Calculations on Sr2Mg2Zn2Si3Ge in C2 (on the lattice of Sr2Mg2Au2Si3Ge) with GGA-PBEsol yield a computed E_g of 0.0 eV.